Relaxed structures from a DFT study of Al(CH3)2Cl adsorbed on Al/Ni-terminated NiAl(110) precovered with 2.4 dmap per nm²

They can include metastable forms and reference structures, such as a clean host or a free molecule. Learned potentials proposed many of the starting structures, and made any amorphous part.

A slab (Al57C22ClH54N4Ni56O4), relaxed in rev-vdW-DF2 with the first 56 atoms held:
198
Lattice="14.112 0 0 -4.704 11.6418 0 0 0 30" pbc="T T F"
Ni 0 0 6
Ni 7.056 0 6
Al 4.704 0.832 6
Al 11.76 0.832 6
Ni 2.352 1.663 6
Ni 9.408 1.663 6
Al 0 2.495 6
Al 7.056 2.495 6
Ni 4.704 3.326 6
Ni 11.76 3.326 6
Al 2.352 4.158 6
Al 9.408 4.158 6
Ni 0 4.989 6
Ni 7.056 4.989 6
Al -2.352 5.821 6
Al 4.704 5.821 6
Ni 2.352 6.652 6
Ni 9.408 6.652 6
Al 0 7.484 6
Al 7.056 7.484 6
Ni -2.352 8.316 6
Ni 4.704 8.316 6
Al 2.352 9.147 6
Al 9.408 9.147 6
Ni 0 9.979 6
Ni 7.056 9.979 6
Al -2.352 10.81 6
Al 4.704 10.81 6
Ni 3.528 0 8.037
Ni 10.584 0 8.037
Al 1.176 0.832 8.037
Al 8.232 0.832 8.037
Ni 5.88 1.663 8.037
Ni 12.936 1.663 8.037
Al 3.528 2.495 8.037
Al 10.584 2.495 8.037
Ni 1.176 3.326 8.037
Ni 8.232 3.326 8.037
Al -1.176 4.158 8.037
Al 5.88 4.158 8.037
Ni 3.528 4.989 8.037
Ni 10.584 4.989 8.037
Al 1.176 5.821 8.037
Al 8.232 5.821 8.037
Ni -1.176 6.652 8.037
Ni 5.88 6.652 8.037
Al 3.528 7.484 8.037
Al 10.584 7.484 8.037
Ni 1.176 8.316 8.037
Ni 8.232 8.316 8.037
Al -1.176 9.147 8.037
Al 5.88 9.147 8.037
Ni -3.528 9.979 8.037
Ni 3.528 9.979 8.037
Al 1.176 10.81 8.037
Al 8.232 10.81 8.037
Al 4.711 0.834 10.04
Ni 2.366 1.662 10.006
Al 0.027 2.504 10.007
Al 7.042 2.478 10.032
Ni 4.701 3.326 10.038
Al 2.357 4.158 10.04
Al 9.418 4.169 10.042
Ni 2.352 6.639 10.013
Ni 9.406 6.666 10.035
Ni 4.692 8.287 10.043
Al 2.352 9.141 10.026
Al 9.402 9.153 10.043
Ni 2.323 11.617 10.006
Ni 9.401 11.638 10.05
Al 11.766 0.837 10.104
Ni 9.449 1.662 10.087
Ni 11.771 3.318 10.072
Ni -0.009 4.999 10.133
Ni 7.052 4.988 10.122
Al 4.704 5.811 10.064
Al 11.756 5.818 10.07
Al -0.007 7.493 10.075
Al 7.054 7.49 10.069
Ni -2.36 8.311 10.07
Ni 7.063 10.015 10.099
Al -2.339 10.809 10.078
Al 4.695 10.795 10.055
Ni 0.019 9.996 10.189
Ni 13.072 1.728 11.931
Ni 1.226 3.277 11.915
Ni 8.245 3.272 11.881
Ni 1.246 8.323 11.934
Ni 3.577 0.098 11.953
Al 8.168 0.808 12.049
Ni 5.849 1.627 11.992
Ni 3.517 4.967 11.975
Ni 10.575 4.985 11.997
Ni -1.258 6.745 11.99
Ni 5.804 6.714 11.984
Ni 8.239 8.358 11.97
Ni -3.58 9.983 11.972
Ni 3.438 9.973 11.966
Ni 5.86 11.562 11.995
Al 5.829 9.141 12.121
Al 1.219 0.821 12.157
Al 3.544 2.52 12.233
Al 5.892 4.11 12.228
Al -1.154 4.153 12.239
Al 1.211 5.825 12.196
Al 8.257 5.816 12.207
Al 3.495 7.484 12.201
Al 10.524 7.5 12.227
Al 10.604 2.552 12.275
Al -1.229 9.184 12.251
Al 8.216 10.835 12.406
Al 1.206 10.839 12.736
O -0.205 5.396 13.471
O 6.786 5.427 13.453
O 10.349 1.267 13.592
O -0.198 9.844 13.707
H 4.64 5.643 14.546
H 12.814 1.468 14.608
H 11.831 5.501 14.681
N 7.949 11.018 14.688
H 8.018 0.915 14.751
H 9.719 9.888 14.834
H 6.094 9.974 14.773
H 3.625 10.169 14.808
H 0.539 0.013 14.905
H 6.393 1.607 14.937
C -0.14 5.538 14.921
C 6.763 5.743 14.878
H 7.112 6.79 14.949
H 7.549 8.974 14.942
C 10.722 1.07 14.95
H 1.749 4.461 15.037
N 1.763 11.142 14.961
C 12.196 0.719 15.139
H 0.316 6.531 15.097
H 2.265 9.088 15.119
C -0.315 9.824 15.139
H 8.734 4.886 15.151
H -2.328 9.063 15.189
C 7.097 9.938 15.218
C 9.305 10.824 15.231
H -2.188 10.851 15.192
H 10.102 0.238 15.337
C 7.062 0.806 15.282
H 0.307 3.448 15.26
H 4.596 0.295 15.407
H 11.001 3.173 15.385
C 5.325 5.674 15.411
C 2.685 10.069 15.372
H 7.385 3.764 15.46
C 0.744 4.434 15.485
C -1.558 5.542 15.516
H 0.125 8.875 15.501
H 9.343 2.591 15.625
C 7.726 4.804 15.584
H 2.951 6.748 15.583
H 10.269 6.832 15.62
C -1.758 9.917 15.577
C 0.467 11.025 15.644
C 10.4 2.327 15.751
H 5.178 4.722 15.979
H -1.705 4.622 16.131
H 12.413 0.795 16.226
N 4.946 6.829 16.225
N -1.86 6.734 16.303
H 7.017 10.01 16.321
H 9.276 10.795 16.339
H 7.241 0.894 16.372
C 3.524 6.769 16.523
H 2.884 10.127 16.462
H 0.83 4.537 16.579
C 10.824 6.821 16.572
H 7.778 5.02 16.662
H -1.827 9.908 16.677
H 0.604 10.969 16.744
H 10.601 2.184 16.824
H 3.253 5.861 17.115
H 3.226 7.656 17.102
H 10.604 7.753 17.116
H 10.45 5.967 17.185
H 6.792 7.072 17.219
H -0.014 6.779 17.32
C 5.725 6.941 17.446
C -1.093 6.782 17.536
H 5.389 7.822 18.014
H 5.62 6.042 18.103
H -1.328 7.707 18.084
H -1.311 5.916 18.206
Cl 8.115 3.059 19.365
H 6.602 5.95 20.96
Al 7.181 3.478 21.233
H 5.82 1.354 21.599
C 7.083 5.354 21.752
H 8.092 5.774 21.89
C 6.518 1.935 22.221
H 7.343 1.253 22.482
H 6.523 5.506 22.685
H 5.999 2.21 23.151

A slab (Al57C22ClH54N4Ni56O4), relaxed in rev-vdW-DF2 with the first 56 atoms held:
198
Lattice="14.112 0 0 -4.704 11.6418 0 0 0 30" pbc="T T F"
Ni 0 0 6
Ni 7.056 0 6
Al 4.704 0.832 6
Al 11.76 0.832 6
Ni 2.352 1.663 6
Ni 9.408 1.663 6
Al 0 2.495 6
Al 7.056 2.495 6
Ni 4.704 3.326 6
Ni 11.76 3.326 6
Al 2.352 4.158 6
Al 9.408 4.158 6
Ni 0 4.989 6
Ni 7.056 4.989 6
Al -2.352 5.821 6
Al 4.704 5.821 6
Ni 2.352 6.652 6
Ni 9.408 6.652 6
Al 0 7.484 6
Al 7.056 7.484 6
Ni -2.352 8.316 6
Ni 4.704 8.316 6
Al 2.352 9.147 6
Al 9.408 9.147 6
Ni 0 9.979 6
Ni 7.056 9.979 6
Al -2.352 10.81 6
Al 4.704 10.81 6
Ni 3.528 0 8.037
Ni 10.584 0 8.037
Al 1.176 0.832 8.037
Al 8.232 0.832 8.037
Ni 5.88 1.663 8.037
Ni 12.936 1.663 8.037
Al 3.528 2.495 8.037
Al 10.584 2.495 8.037
Ni 1.176 3.326 8.037
Ni 8.232 3.326 8.037
Al -1.176 4.158 8.037
Al 5.88 4.158 8.037
Ni 3.528 4.989 8.037
Ni 10.584 4.989 8.037
Al 1.176 5.821 8.037
Al 8.232 5.821 8.037
Ni -1.176 6.652 8.037
Ni 5.88 6.652 8.037
Al 3.528 7.484 8.037
Al 10.584 7.484 8.037
Ni 1.176 8.316 8.037
Ni 8.232 8.316 8.037
Al -1.176 9.147 8.037
Al 5.88 9.147 8.037
Ni -3.528 9.979 8.037
Ni 3.528 9.979 8.037
Al 1.176 10.81 8.037
Al 8.232 10.81 8.037
Al 4.71 0.835 10.041
Ni 2.365 1.662 10.008
Al 0.027 2.504 10.008
Al 7.041 2.478 10.032
Ni 4.7 3.326 10.038
Al 2.357 4.156 10.041
Al 9.419 4.17 10.04
Ni 2.35 6.639 10.012
Ni 9.409 6.666 10.034
Ni 4.691 8.286 10.041
Al 2.352 9.141 10.024
Al 9.404 9.153 10.044
Ni 2.321 11.616 10.006
Al 11.766 0.837 10.106
Ni 9.448 1.663 10.086
Ni 11.773 3.318 10.072
Ni -0.009 4.999 10.131
Ni 7.051 4.987 10.124
Al 4.703 5.81 10.065
Al 11.758 5.819 10.074
Al -0.007 7.493 10.073
Al 7.053 7.488 10.068
Ni -2.356 8.311 10.075
Ni 7.064 10.015 10.097
Al -2.34 10.808 10.078
Al 4.695 10.796 10.053
Ni 9.401 11.637 10.051
Ni 0.017 9.997 10.189
Ni 13.074 1.726 11.933
Ni 1.224 3.279 11.917
Ni 8.248 3.276 11.881
Ni 1.244 8.327 11.93
Ni 3.575 0.099 11.953
Al 8.166 0.808 12.043
Ni 5.849 1.624 11.994
Ni 3.518 4.967 11.975
Ni 10.572 4.983 11.998
Ni 5.804 6.714 11.985
Ni -1.253 6.753 11.998
Ni 8.237 8.352 11.967
Ni -3.576 9.984 11.974
Ni 3.442 9.97 11.962
Ni 5.853 11.562 11.995
Al 5.829 9.139 12.116
Al 1.218 0.822 12.161
Al 3.544 2.522 12.234
Al 5.891 4.103 12.224
Al -1.155 4.154 12.237
Al 1.215 5.826 12.188
Al 8.256 5.816 12.206
Al 3.494 7.483 12.199
Al 10.529 7.504 12.223
Al 10.602 2.551 12.276
Al -1.221 9.189 12.263
Al 8.213 10.83 12.395
Al 1.215 10.835 12.736
O 6.777 5.424 13.447
O -0.205 5.415 13.463
O 10.369 1.278 13.603
O -0.204 9.878 13.718
H 12.854 1.441 14.601
H 4.632 5.619 14.554
H 8.101 0.838 14.74
H 11.839 5.554 14.678
H 6.032 10.024 14.742
N 7.925 10.996 14.682
H 9.652 9.802 14.825
H 3.617 10.09 14.835
H 6.504 1.596 14.92
C -0.132 5.577 14.911
C 6.758 5.722 14.876
H 7.446 8.968 14.924
H -4.172 11.558 14.913
C 10.753 1.095 14.959
H 1.729 4.453 15.025
H 7.108 6.768 14.959
N 1.791 11.131 14.961
C 12.219 0.71 15.138
H 8.737 4.877 15.133
H 0.346 6.563 15.068
H 2.211 9.058 15.11
H -2.37 9.213 15.176
C -0.333 9.895 15.15
C 7.028 9.947 15.199
C 9.269 10.748 15.229
H -2.168 10.993 15.171
C 7.142 0.771 15.271
H 0.265 3.484 15.301
H 10.121 0.283 15.368
H 4.654 0.364 15.387
H 11.065 3.202 15.361
H 7.397 3.735 15.404
C 5.323 5.645 15.416
C 2.663 10.021 15.38
C 0.732 4.464 15.49
C -1.548 5.62 15.509
H 0.067 8.937 15.536
H 9.406 2.641 15.639
C 7.728 4.773 15.561
H 2.944 6.698 15.626
H 10.288 6.941 15.577
C -1.776 10.047 15.569
C 0.488 11.076 15.64
C 10.462 2.368 15.748
H 5.18 4.689 15.979
H 12.445 0.78 16.223
H -1.705 4.727 16.162
N -1.836 6.846 16.248
N 4.948 6.798 16.236
H 6.937 10.018 16.301
H 9.235 10.71 16.337
H 7.323 0.862 16.361
C 10.85 6.945 16.525
H 2.843 10.06 16.473
H 0.842 4.596 16.579
H 7.772 4.963 16.645
C 3.531 6.725 16.558
H -1.859 10.051 16.669
H 0.619 11.033 16.742
H 10.683 2.232 16.818
H 3.233 7.609 17.141
H 10.638 7.886 17.055
H 3.279 5.814 17.153
H 10.478 6.103 17.156
H 6.807 7.053 17.205
H 0.017 6.91 17.253
C 5.744 6.912 17.449
C -1.061 6.942 17.473
H 5.41 7.79 18.022
H -1.277 7.897 17.975
H 5.657 6.013 18.105
H -1.29 6.116 18.188
Cl 6.775 3.212 19.881
H 5.358 6.153 21.439
Al 6.053 3.723 21.817
C 5.932 5.627 22.217
H 6.934 6.086 22.225
H 4.883 1.557 22.498
C 5.598 2.234 22.99
H 6.491 1.631 23.216
H 5.461 5.829 23.189
H 5.159 2.56 23.944

A slab (Al56C20H48N4Ni56O4), relaxed in rev-vdW-DF2 with the first 56 atoms held:
188
Lattice="14.112 0 0 -4.704 11.6418 0 0 0 27.5" pbc="T T F"
Ni 0 0 6
Ni 7.056 0 6
Al 4.704 0.832 6
Al 11.76 0.832 6
Ni 2.352 1.663 6
Ni 9.408 1.663 6
Al 0 2.495 6
Al 7.056 2.495 6
Ni 4.704 3.326 6
Ni 11.76 3.326 6
Al 2.352 4.158 6
Al 9.408 4.158 6
Ni 0 4.989 6
Ni 7.056 4.989 6
Al -2.352 5.821 6
Al 4.704 5.821 6
Ni 2.352 6.652 6
Ni 9.408 6.652 6
Al 0 7.484 6
Al 7.056 7.484 6
Ni -2.352 8.316 6
Ni 4.704 8.316 6
Al 2.352 9.147 6
Al 9.408 9.147 6
Ni 0 9.979 6
Ni 7.056 9.979 6
Al -2.352 10.81 6
Al 4.704 10.81 6
Ni 3.528 0 8.037
Ni 10.584 0 8.037
Al 1.176 0.832 8.037
Al 8.232 0.832 8.037
Ni 5.88 1.663 8.037
Ni 12.936 1.663 8.037
Al 3.528 2.495 8.037
Al 10.584 2.495 8.037
Ni 1.176 3.326 8.037
Ni 8.232 3.326 8.037
Al -1.176 4.158 8.037
Al 5.88 4.158 8.037
Ni 3.528 4.989 8.037
Ni 10.584 4.989 8.037
Al 1.176 5.821 8.037
Al 8.232 5.821 8.037
Ni -1.176 6.652 8.037
Ni 5.88 6.652 8.037
Al 3.528 7.484 8.037
Al 10.584 7.484 8.037
Ni 1.176 8.316 8.037
Ni 8.232 8.316 8.037
Al -1.176 9.147 8.037
Al 5.88 9.147 8.037
Ni -3.528 9.979 8.037
Ni 3.528 9.979 8.037
Al 1.176 10.81 8.037
Al 8.232 10.81 8.037
Al 4.71 0.833 10.036
Ni 2.36 1.655 9.999
Al 0.026 2.506 10.008
Al 7.048 2.492 10.042
Ni 4.704 3.322 10.019
Al 2.36 4.162 10.05
Ni 2.36 6.639 10.025
Ni -2.37 8.327 10.036
Ni 4.684 8.301 10.013
Al 2.348 9.145 10.034
Al 9.387 9.143 10.049
Ni 2.324 11.623 10.02
Ni 9.395 11.636 10.046
Al 11.761 0.84 10.104
Ni 9.434 1.675 10.099
Ni 11.774 3.323 10.058
Al 9.411 4.173 10.062
Ni -0.01 4.999 10.146
Ni 7.074 5.011 10.077
Al 4.707 5.816 10.052
Al 11.751 5.823 10.051
Ni 9.387 6.651 10.06
Al -0.001 7.496 10.072
Al 7.053 7.493 10.065
Ni 7.055 10.017 10.099
Al -2.345 10.81 10.084
Al 4.688 10.8 10.051
Ni 0.023 9.995 10.177
Ni 3.583 0.094 11.948
Ni 13.063 1.742 11.927
Ni 1.237 3.259 11.912
Ni 8.212 3.342 11.929
Ni -1.256 6.725 11.946
Ni 1.264 8.302 11.945
Ni 5.854 1.62 11.979
Ni 3.535 4.987 11.982
Ni 10.578 5.014 11.981
Ni 5.89 6.625 11.964
Ni 8.217 8.32 11.984
Ni -3.608 9.967 11.97
Ni 3.449 9.964 11.971
Ni 5.856 11.536 11.977
Al 8.179 0.824 12.068
Al 5.87 4.127 12.141
Al 5.836 9.093 12.121
Al 1.212 0.807 12.152
Al 3.549 2.511 12.201
Al 10.601 2.572 12.236
Al 1.206 5.823 12.22
Al 3.549 7.468 12.199
Al 10.54 7.5 12.205
Al -1.239 9.164 12.212
Al -1.16 4.174 12.268
Al 8.204 10.833 12.408
Al 8.244 5.81 12.684
Al 1.207 10.83 12.735
O 10.258 1.277 13.529
O -0.05 5.197 13.542
O -0.214 9.811 13.659
O 8.168 5.701 14.46
H 12.709 1.53 14.568
H 5.965 4.314 14.681
H 5.985 10.078 14.736
N 7.856 11.081 14.685
H 7.951 0.897 14.767
H 6.419 6.755 14.795
H 3.575 10.15 14.832
H 0.447 0.06 14.947
C 10.616 1.134 14.904
H 6.32 1.579 14.922
H 1.845 3.911 14.89
H 12.071 5.032 14.886
H 7.414 9.04 14.909
H 9.61 9.935 14.906
C 0.098 5.197 14.992
N 1.706 11.11 14.95
C 12.09 0.789 15.111
H 3.756 5.446 15.054
H -2.367 8.98 15.111
H 2.221 9.056 15.132
C -0.364 9.776 15.091
H -2.26 10.767 15.079
H 0.322 3.052 15.213
H 0.663 6.117 15.231
C 6.981 10.009 15.193
H 9.993 0.316 15.313
C 6.987 0.782 15.278
H 10.932 3.243 15.316
C 7.098 6.043 15.317
C 9.196 10.885 15.27
H 4.524 0.25 15.369
H 9.246 2.732 15.435
C 0.888 3.972 15.428
H 0.076 8.828 15.45
C 2.63 10.043 15.385
C -1.819 9.85 15.494
C 10.279 2.424 15.649
C 6.312 4.766 15.647
H 10.483 6.452 15.576
C 0.397 10.983 15.614
C -1.285 5.267 15.655
H 4.551 6.826 15.858
C 4.157 5.812 16.026
H 4.222 3.094 16.053
H 7.024 4.048 16.093
H 12.299 0.89 16.196
N -1.619 6.572 16.213
H 8.251 7.564 16.349
H 6.891 10.065 16.297
H 7.145 0.874 16.371
H -1.362 4.478 16.443
H 9.137 10.877 16.377
H 1.084 4.018 16.512
C 11.063 6.631 16.494
H 2.812 10.109 16.475
N 5.193 4.939 16.567
C 7.626 6.694 16.592
H -1.911 9.867 16.593
H 10.4 2.297 16.736
H 3.326 5.881 16.747
H 0.517 10.928 16.715
C 4.633 3.647 16.932
H 10.799 7.621 16.895
H 10.754 5.869 17.248
H 8.243 5.973 17.152
H 0.229 6.815 17.211
H 6.797 7.01 17.244
H 5.412 3.022 17.396
C -0.852 6.838 17.421
H 3.818 3.783 17.658
H -1.103 7.835 17.811
H -1.061 6.091 18.223
